First-principles data

At the transition-state theory on rev-vdW-DF2//r²SCAN+rVV10 level, the reaction O-H* + BCl3 → O-BCl2* + HCl (first ligand exchange) on α-cristobalite SiO2(101) with 4.9 single silanols per nm² (1.63 nm² cell) (remark: r2SCAN+rVV10 missed its lab check on barriers; a lower path may exist; other bonds change too) shows a log10 of the reaction rate per free site in s⁻¹ from the gas at 1 Torr and 100 °C of 2.6, a log10 of the reaction rate per free site in s⁻¹ from the gas at 1 Torr and 200 °C of 2.1, a log10 of the reaction rate per free site in s⁻¹ from the gas at 1 Torr and 300 °C of 1.8 and a log10 of the reaction rate per free site in s⁻¹ from the gas at 1 Torr and 400 °C of 1.6.